Calculated properties

At the r2SCAN+rVV10 level, a shorted PbZr$_{0.5}$Ti$_{0.5}$O$_{3}$-based FeCAP (P4mm phase, (001) orientation) with Cr(001) electrodes (16 cation planes thick, ending in (Zr,Ti)O2 below and PbO above, ordered alloy, bcc Cr strained to fit the film, abrupt single-domain model, at the top electrode) (remark: this method missed its lab check; sensitive to spin; carriers spilled into the film in r2SCAN+rVV10, so barriers and fields reflect a pinned band edge, not the interface; includes any change in the interface's bonding) shows an effective screening length of the metal–ferroelectric interface of -0.011 angstrom.

At the r2SCAN+rVV10 level, a shorted capacitor of tetragonal (P4mm) PbZr0.5Ti0.5O3 (001) between TiN(001) electrodes (16 cation planes thick, ending in (Zr,Ti)O2 below and PbO above, ordered alloy, rock-salt TiN strained to fit the film, abrupt single-domain model, at the top electrode) (remark: this method missed its lab check; the electrode is strained by up to 5.5%; sensitive to spin; carriers spilled into the film in r2SCAN+rVV10, so barriers and fields reflect a pinned band edge, not the interface; includes any change in the interface's bonding) shows an effective screening length of the metal–ferroelectric interface of -0.020 angstrom.